Computed values

When InGa2 (I4/mmm) (on the lattice of InSn2) is calculated with HSEsol (remark: doubtful), the density of states within about 0.2 eV of the Fermi energy is 0.488 states/eV per atom and the mean Fermi velocity ⟨v_F⟩ is 9.779 10⁵ m/s. When Ca2HgNP (No. 123) is calculated with PBEsol, the density of states within about 0.2 eV of the Fermi energy is 0.212 states/eV per atom, the Voigt–Reuss–Hill shear modulus is 43.59 GPa, the Hill Young's modulus E_H is 109.3 GPa, the elastic stiffness coefficient c11 is 141.4 GPa, the elastic stiffness coefficient c12 is 26.88 GPa and the elastic stiffness coefficient c13 is 44.64 GPa. When MgCu4Zn (F-43m) is calculated with r2SCAN, the density of states within about 0.2 eV of the Fermi energy is 0.389 states/eV per atom. We ran PBEsol+SOC on Co5Ni (P4/mmm) and found that its density of states within about 0.2 eV of the Fermi energy is 1.079 states/eV per atom, its largest on-site spin moment is 1.627 μB and its maximum magnitude of the site-projected orbital moment is 0.073 μB. We ran BEEF-vdW on MgYZnGa (No. 216) (on the lattice of MgYAuGa) and found that its density of states within about 0.2 eV of the Fermi energy is 0.240 states/eV per atom and its mean Fermi velocity ⟨v_F⟩ is 5.031 10⁵ m/s. When WPdSi2 (No. 123) is calculated with SG4, the density of states within about 0.2 eV of the Fermi energy is 0.513 states/eV per atom, the mean Fermi velocity ⟨v_F⟩ is 4.130 10⁵ m/s, the direction-averaged Drude plasma frequency is 5.337 eV, the intraband plasma frequency ω_p (E ∥ ab) is 6.084 eV, the intraband plasma frequency ω_p (E ∥ c) is 3.381 eV and the ρ × λ (directional average) is 11.62 10⁻¹⁶ Ω m². We ran rMS-RPBEl on HfIr2In (No. 123) and found that its density of states within about 0.2 eV of the Fermi energy is 0.311 states/eV per atom and its mean Fermi velocity ⟨v_F⟩ is 6.310 10⁵ m/s. When Sr2AuSb (P4/mmm) is calculated with AM05, the density of states within about 0.2 eV of the Fermi energy is 0.312 states/eV per atom and the mean Fermi velocity ⟨v_F⟩ is 6.215 10⁵ m/s. We ran MS-PBEl on V3C2N (Immm) (+1% biaxial strain in the (001) plane) and found that its density of states within about 0.2 eV of the Fermi energy is 0.619 states/eV per atom. We ran HSE06 on IrAgCu6 (No. 123) and found that its density of states within about 0.2 eV of the Fermi energy is 0.259 states/eV per atom. When Pb3Ge5 (No. 38) is calculated with HSE06, the density of states within about 0.2 eV of the Fermi energy is 0.120 states/eV per atom. We ran r²SCAN+SOC on W7Ge (No. 200) (on the lattice of V7Ge) and found that its density of states within about 0.2 eV of the Fermi energy is 0.458 states/eV per atom.